{"compound": "Au6AlBi", "space_group": "P4/mmm", "method": "r2SCAN meta-GGA", "states at Fermi level with spin-orbit coupling [per eV per atom]": 0.32}
{"compound": "CePuVN4", "space_group": "P-1", "method": "r2SCAN meta-GGA", "states at Fermi level with spin-orbit coupling [per eV per atom]": 0.47}
{"compound": "TiVIr2", "space_group": "Amm2", "method": "r2SCAN meta-GGA", "states at Fermi level with spin-orbit coupling [per eV per atom]": 0.47, "cohesive energy with spin-orbit coupling [eV/atom]": 6.29}
{"compound": "SrPd2SbAs", "space_group": "P4/nmm", "method": "r2SCAN meta-GGA", "states at Fermi level with spin-orbit coupling [per eV per atom]": 0.45}
{"compound": "La2RhPt3Sn4", "space_group": "P-4m2", "method": "r2SCAN meta-GGA", "states at Fermi level with spin-orbit coupling [per eV per atom]": 0.55}
{"compound": "Mo3PtGaN", "space_group": "P213", "method": "r2SCAN meta-GGA", "states at Fermi level with spin-orbit coupling [per eV per atom]": 0.59}
{"compound": "Ca8Au2Bi", "space_group": "C2/m", "method": "r2SCAN meta-GGA", "states at Fermi level with spin-orbit coupling [per eV per atom]": 0.58}
{"compound": "TaNb3Se8", "space_group": "R-3m", "method": "r²SCAN+rVV10", "states at Fermi level with spin-orbit coupling [per eV per atom]": 0.61}